Pd$_7$ZnSb$_2$As$_2$ (space group #12), point defect Ga$_{Zn}$, 1 of 4 replaced | HSE | average DOS within approximately ±0.4 eV of the Fermi level 0.322 states/eV per atom
Ti$_2$Ta$_4$Nb (space group #2), neutral point defect Ta$_{Ti}$, supercell of 35 atoms | r2SCAN+SOC | average DOS within approximately ±0.4 eV of the Fermi level 1.325 states/eV per atom
TaRhCu4 (space group F-43m), Pd substituting for Cu, 25% Pd | optB86b-vdW | average DOS within approximately ±0.4 eV of the Fermi level 0.564 states/eV per atom
Pt$_7$Ag (space group #225) | TM | average DOS within approximately ±0.4 eV of the Fermi level 1.179 states/eV per atom
hexagonal ZrO, point defect Pt$_{Zr}$ (3-fold site), with 11.1% platinum | GGA-PBEsol | average DOS within approximately ±0.4 eV of the Fermi level 0.261 states/eV per atom
NbCo$_9$Al$_2$ (space group #123), neutral point defect Va$_{Co}$ (site 3 of 4), supercell of 48 atoms | GGA-PBEsol | average DOS within approximately ±0.4 eV of the Fermi level 1.288 states/eV per atom | spin polarization ratio near the Fermi energy -56.19 % | total spin magnetic moment of the cell 35.5 μB | maximum atom-resolved spin moment 1.517 μB
Sr$_5$Ca$_2$ (space group #12), point defect Ba$_{Ca}$, 1 of 8 replaced | r2SCAN+D3(BJ)-ATM | average DOS within approximately ±0.4 eV of the Fermi level 1.199 states/eV per atom
Sc$_5$InAl$_2$ (space group #140), point defect Ti$_{Sc}$ (6-fold site), 1 of 20 replaced | HSE | average DOS within approximately ±0.4 eV of the Fermi level 0.618 states/eV per atom